Computed values

MoSi2(110)/Si(001) contact with Al dopant atoms on interfacial Si sites, impurity sheet density 1.12×10¹⁴ cm⁻²
functional: DFT-HSE06
remark: an idealized interface; the same calculation in r2SCAN failed its lab check
energy relative to the main interface site (in place of Si, in the interior of Si): 1.69 eV
energy relative to the main interface site (in place of Si, in the third atomic layer of Si): 0.66 eV
energy relative to the main interface site (in place of Si, in the second atomic layer of MoSi2): 0.00 eV
energy relative to the main interface site (in place of Si, in the interior of MoSi2): 0.47 eV

Si(001)/SiO2 interface with interstitial Cu, abrupt model, impurity sheet density 1.69×10¹⁴ cm⁻²
functional: DFT-r2SCAN
remark: a nearly equal site gives another shift; energies inside the oxide are probably several eV too high; an idealized interface; this method failed its lab check
energy relative to the main interface site (as an interstitial, in the interior of Si): -0.10 eV
energy relative to the main interface site (as an interstitial, in the interface): 0.00 eV
energy relative to the main interface site (in place of O, in the interior of SiO2): 1.21 eV
energy relative to the main interface site (as an interstitial, in the interior of SiO2): 1.79 eV